Computed values

O vacancy close to the Ge(001)/GeO2 interface, 1.9 Å into the amorphous GeO2 from interface 1, total charge 0, reaction: Ge-Ge + H2O → Ge-OH + H-Ge by DFT-r2SCAN (remark: one path at one site in one model; may include a change elsewhere in the stack; not checked against measurements) -> ΔEIS vs. neutral site + H2O(g) -0.36 eV, TS energy referenced to the separated reactants, neutral site and gas-phase H2O 1.30 eV